r2SCAN+rVV10 gives GePdS₂Te (space group C2/m) a volume of 24.2 A^3/atom.
r2SCAN gives GaMg₅Sn₆ (space group Cmmm) a volume of 23.4 A^3/atom.
r2SCAN predicts that Ir₃TaTi₂ (space group Pmma) has a volume of 15.3 A^3/atom.
r2SCAN predicts that Ba6RhPt2 (space group Pnnm) has a volume of 43.3 A^3/atom.